Calculations on an O atom (bonded to 1 Ga and 3 Zn; to 1 Ga and 2 Zn without the defect; 3.00 Å from the defect) at an O vacancy holding one H (charge +1; as H on metal; the missing O was bonded to 4 Zn; nearest metals Zn at 1.8 Å, Zn at 1.9 Å, Zn at 2.6 Å, Zn at 2.7 Å and Zn at 3.1 Å) in Ga-Zn-O in the amorphous phase (Ga:Zn at. ratio 1:5) with HSE06 on r2SCAN geometries (remark: such values missed their lab check; a learned potential made the glass) yield a quadrupole coupling C_Q of ¹⁷O of 2.68 MHz.

Calculations on an O atom (bonded to 3 In and 1 Ga; 3.64 Å from the defect) at interstitial H (charge -1; as H on metal; nearest metals Ga at 1.7 Å, In at 2.0 Å, Ga at 2.6 Å, In at 3.6 Å and Ga at 3.7 Å) in amorphous In-Ga oxide (In:Ga = 3:1) with DFT (r2SCAN) (remark: such values missed their lab check; a learned potential made the glass; usually not the lowest form at this charge) yield a quadrupole coupling C_Q of ¹⁷O of 1.65 MHz and a field-gradient asymmetry η of 0.12.

Calculations on an O atom (bonded to 3 In; 3.22 Å from the defect) at an O vacancy (charge +2; the missing O was bonded to 1 In and 2 Zn; nearest metals Zn at 2.0 Å, Zn at 2.1 Å, In at 2.3 Å, Zn at 3.2 Å and In at 3.6 Å) in In-Zn-O in the amorphous phase (In:Zn at. ratio 5:1) with HSE06 on r2SCAN geometries (remark: such values missed their lab check; a learned potential made the glass) yield a quadrupole coupling C_Q of ¹⁷O of 3.66 MHz.

Calculations on an O atom (bonded to 1 In and 3 Zn; to 5 Zn without the defect; 3.77 Å from the defect) at interstitial H (charge -1; as a hydroxyl; nearest metals Zn at 2.5 Å, Zn at 2.5 Å, In at 2.7 Å, In at 2.9 Å and Zn at 3.0 Å) in In-Zn-O in the amorphous phase (In:Zn at. ratio 1:2) with DFT (r2SCAN) (remark: such values missed their lab check; a learned potential made the glass; it may ionize in a larger cell; metals trap two of the electrons, and in HSE06 such forms are almost never as stable as charge +1; includes a lasting rearrangement of the glass) yield a quadrupole coupling C_Q of ¹⁷O of 2.10 MHz and a field-gradient asymmetry η of 0.39.

Calculations on an O atom (bonded to 3 Ga; 2.79 Å from the defect) at an O vacancy holding two H (charge +2; as one H on metal and a hydroxyl; the missing O was bonded to 3 Ga; nearest metals Ga at 1.8 Å, Ga at 2.0 Å, Ga at 2.2 Å, Ga at 3.1 Å and Zn at 3.6 Å) in Ga-Zn-O in the amorphous phase (Ga:Zn at. ratio 5:1) with LAK on r2SCAN geometries (remark: such values missed their lab check; a learned potential made the glass) yield a quadrupole coupling C_Q of ¹⁷O of 3.98 MHz.

Calculations on an O atom (bonded to 2 In and 1 Zn at 1.88 to 2.09 Å) in amorphous indium gallium zinc oxide with an atomic ratio of In:Ga:Zn = 2:3:1 (sample 4, generated by quenching, no defect introduced) with HSE06 on r2SCAN geometries (remark: such values missed their lab check; a learned potential made the glass) yield a quadrupole coupling C_Q of ¹⁷O of 6.30 MHz.

Calculations on an O atom (bonded to 3 Ga; 3.08 Å from the defect) at an O vacancy (charge +2; the missing O was bonded to 1 In and 2 Ga; nearest metals In at 2.4 Å, Ga at 2.5 Å, Ga at 2.6 Å, Ga at 2.8 Å and Ga at 3.2 Å) in In-Ga-O in the amorphous phase (In:Ga at. ratio 1:2) with DFT (r2SCAN) (remark: such values missed their lab check; a learned potential made the glass; includes a lasting rearrangement of the glass) yield a quadrupole coupling C_Q of ¹⁷O of 5.77 MHz and a field-gradient asymmetry η of 0.18.

Calculations on an O atom (bonded to 3 In; 2.86 Å from the defect) at an O vacancy holding two H (charge +2; as one H on metal and a hydroxyl; the missing O was bonded to 4 In; nearest metals In at 2.1 Å, In at 2.1 Å, In at 2.4 Å, In at 2.6 Å and In at 3.5 Å) in amorphous In2O3 with HSE06 on r2SCAN geometries (remark: such values missed their lab check; a learned potential made the glass) yield a quadrupole coupling C_Q of ¹⁷O of -5.54 MHz.

Calculations on an O atom (bonded to 1 In and 2 Ga at 1.84 to 2.15 Å) in In-Ga-O in the amorphous phase (In:Ga at. ratio 1:5) (sample 7, generated by quenching, no defect introduced) with HSE06 on r2SCAN geometries (remark: such values missed their lab check; a learned potential made the glass) yield a quadrupole coupling C_Q of ¹⁷O of 5.48 MHz.

Calculations on an O atom (bonded to 2 In and 2 Ga; 2.37 Å from the defect) at an O vacancy with two H 2.2 and 4.7 Å away (charge +2; as one H on metal and a hydroxyl; the missing O was bonded to 2 In, 1 Ga and 1 Zn; the metals nearest to the vacant site are Zn at 2.0 Å, Ga at 2.1 Å, In at 2.5 Å, In at 2.9 Å and Ga at 3.2 Å) in amorphous indium gallium zinc oxide with an atomic ratio of In:Ga:Zn = 1:2:1 with LAK on r2SCAN geometries (remark: such values missed their lab check; a learned potential made the glass) yield a quadrupole coupling C_Q of ¹⁷O of -3.29 MHz.

Calculations on an O atom (bonded to 2 Ga and 1 Zn; 2.81 Å from the defect) at an O vacancy holding one H (charge +1; as H on metal; the missing O was bonded to 2 Ga and 1 Zn; nearest metals Ga at 1.9 Å, Zn at 2.0 Å, Ga at 2.5 Å, Ga at 2.5 Å and Zn at 3.5 Å) in Ga-Zn-O in the amorphous phase (Ga:Zn at. ratio 2:1) with LAK on r2SCAN geometries (remark: such values missed their lab check; a learned potential made the glass; includes a lasting rearrangement of the glass) yield a quadrupole coupling C_Q of ¹⁷O of 4.70 MHz.

Calculations on an O atom (bonded to 3 In; 3.15 Å from the defect) at interstitial H (charge -1; as a hydroxyl; nearest metals In at 2.8 Å, In at 2.8 Å, In at 3.0 Å, In at 3.0 Å and In at 3.2 Å) in In-Ga-O in the amorphous phase (In:Ga at. ratio 2:1) with DFT (r2SCAN) (remark: such values missed their lab check; a learned potential made the glass; metals trap two of the electrons, and in HSE06 such forms are almost never as stable as charge +1; includes a lasting rearrangement of the glass) yield a quadrupole coupling C_Q of ¹⁷O of 5.51 MHz and a field-gradient asymmetry η of 0.31.

Calculations on an O atom (bonded to 1 In and 3 Zn at 1.98 to 2.18 Å) in amorphous indium gallium zinc oxide with an atomic ratio of In:Ga:Zn = 1:3:6 (sample 8, generated by quenching, no defect introduced) with DFT (r2SCAN) (remark: such values missed their lab check; a learned potential made the glass) yield a quadrupole coupling C_Q of ¹⁷O of 4.89 MHz and a field-gradient asymmetry η of 0.43.

With DFT (r2SCAN), we obtain for an O atom (bonded to 1 In and 2 Ga; 2.62 Å from the defect) at an O vacancy with one H 2.9 Å away (charge -1; as H on metal; the missing O was bonded to 1 In, 1 Ga and 2 Zn; the metals nearest to the vacant site are Ga at 1.7 Å, In at 1.9 Å, Zn at 2.2 Å, Zn at 2.3 Å and In at 3.6 Å) in amorphous indium gallium zinc oxide with an atomic ratio of In:Ga:Zn = 3:2:1 (remark: such values missed their lab check; a learned potential made the glass; it may ionize in a larger cell; metals trap two of the electrons, and in HSE06 such forms are almost never as stable as charge +1; the sign means little, as η is near 1) a quadrupole coupling C_Q of ¹⁷O of -4.39 MHz and a field-gradient asymmetry η of 0.95.

With HSE06 on r2SCAN geometries, we obtain for an O atom (of a hydroxyl; neighbours Zn at 1.91 Å (which has 4 O), In at 2.30 Å (6 O); H at 0.976 Å; 0.98 Å from the defect) at interstitial H (charge +1; as a hydroxyl; nearest metals Zn at 2.4 Å, In at 2.6 Å, In at 2.8 Å, In at 2.9 Å and In at 3.0 Å) in In-Zn-O in the amorphous phase (In:Zn at. ratio 2:1) (remark: such values missed their lab check; a learned potential made the glass; the structure isn't a minimum in HSE06; the sign means little, as η is near 1) a quadrupole coupling C_Q of ¹⁷O of 6.14 MHz and a field-gradient asymmetry η of 0.78.

With HSE06 on r2SCAN geometries, we obtain for an O atom (bonded to 4 Zn; to 5 Zn without the defect; 2.89 Å from the defect) at an O vacancy (charge +2; the missing O was bonded to 1 Ga and 3 Zn; nearest metals Ga at 2.1 Å, Zn at 2.4 Å, Zn at 2.4 Å, Zn at 2.6 Å and Zn at 3.3 Å) in Ga-Zn-O in the amorphous phase (Ga:Zn at. ratio 1:2) (remark: such values missed their lab check; a learned potential made the glass; includes a lasting rearrangement of the glass) a quadrupole coupling C_Q of ¹⁷O of 2.48 MHz.